Crystal & Space group & Functional & Result \\
\hline
Ti2Fe2Co2InAl & P-4m2 & DFT (r2SCAN) & states at the Fermi level per eV per atom of its element (Ti 3d) 0.26; states at the Fermi level per eV per atom of its element (Fe 3d) 0.70; states at the Fermi level per eV per atom of its element (Co 3d) 0.30; states at the Fermi level per eV per atom of its element (In 5s) 0.008; states at the Fermi level per eV per atom of its element (In 5p) 0.087; states at the Fermi level per eV per atom of its element (Al 3p) 0.14 \\
C$_{12}$H$_{18}$MnO$_{14}$S$_{2}$ & P$\bar{1}$ & r2SCAN+U+rVV10 & electrons per atom (filled shells, Mn 3d) 5.2; band centre from the valence band top (filled shells, Mn 3d) -1.83 eV; electrons per atom (filled shells, H 1s) 0.4; band centre from the valence band top (filled shells, H 1s) -7.94 eV; electrons per atom (filled shells, C 2p) 2.5; band centre from the valence band top (filled shells, C 2p) -5.87 eV \\